{"compound": "underdense amorphous InGaZnO₄ of density 5.24 g/cm³", "system": "Ga atom (bonded to 4 O; 3.85 Å from the defect) at an O vacancy (charge +2; the missing O was bonded to 2 In and 2 Zn; nearest metals In at 2.0 Å, Zn at 2.2 Å, Zn at 2.3 Å, Ga at 3.4 Å and Ga at 3.8 Å)", "method": "DFT (r2SCAN)", "remark": "such values missed their lab check; a learned potential made the glass; includes a lasting rearrangement of the glass", "quadrupole coupling C_Q of ⁷¹Ga [MHz]": 22.6, "field-gradient asymmetry η": 0.63}